Computed values

crystal; case; theory; remark; relative energy with respect to the wurtzite phase [meV per formula unit]
NaCl-type ZnS with Mg substituting 33.3% of the cations; stress-free, Zn32Mg16S48 SQS supercell, one configuration; r2SCAN; the same calculation in r2SCAN+rVV10 missed its lab check; 392.7
layered hexagonal (held flat) AlN with In on 4.17% of the cation sites and Lu on 4.17% of the cation sites; stress-free, one quasi-random Al44In2Lu2N48 cell; r2SCAN; not checked against measurements; 242.5
rock salt AlN with In on 4.17% of the cation sites and Y on 4.17% of the cation sites; stress-free, one quasi-random Al44In2Y2N48 cell; HSE06 on r²SCAN+rVV10 geometries; the same calculation in r2SCAN+rVV10 missed its lab check; 361.3
Mg-Zr codoped zincblende Al0.75Sc0.25N with 8.33% and 8.33% of the cations replaced, respectively; stress-free, Al28Sc12Zr4Mg4N48 SQS supercell, one configuration; PBEsol; not checked against measurements; 113.5